Formula; Space group; System; Functional; VBM depth below vacuum [eV]
(010) olivine-type Ca2GeS4 surface; -; outermost layer half a layer of Ca, subsurface S, from the bulk band edges; HSE06; 6.38
(0001) Bi4SnS7 surface; P-3m1, trigonal; outermost layer S, subsurface Bi, S and Sn, from the bulk band edges; HSE06; 6.30
(110) sulvanite-type Cu3VTe4 surface; -; outermost layer half a layer of Cu2Te2, subsurface CuVTe2, from the bulk band edges; HSE06; 4.68
(011) LaYTe3 surface; Cmcm, orthorhombic; outermost layer Te, subsurface Te and Te, from the bulk band edges; HSE06; 5.57